Calculated properties

ZrO2 + 6.25 at.% Zn + 6.25 at.% W (cation basis), orthorhombic Pbca, antipolar, zero external stress, random alloy modelled by one Zr28Zn2W2O64 SQS by r2SCAN+rVV10 -> mean net Bader charge of Zn 1.42 e, mean net Bader charge of Zr 2.69 e, mean net Bader charge of W 3.14 e, mean net Bader charge of O -1.32 e
antipolar orthorhombic (Pbca) ZrO2 with Zn on 6.25% of the cation sites and Mo on 6.25% of the cation sites, stress-free, one quasi-random Zr28Zn2Mo2O64 cell by r2SCAN+rVV10 -> mean net Bader charge of Zn 1.42 e, mean net Bader charge of Zr 2.69 e, mean net Bader charge of Mo 2.85 e, mean net Bader charge of O -1.31 e
Li/B co-doped rocksalt ZnO with 4.17% Li and 4.17% B on the cation sites, zero external stress, random alloy modelled by one Zn44Li2B2O48 SQS by r2SCAN+rVV10 -> mean net Bader charge of Zn 1.33 e, mean net Bader charge of B 2.41 e, mean net Bader charge of Li 0.90 e, mean net Bader charge of O -1.36 e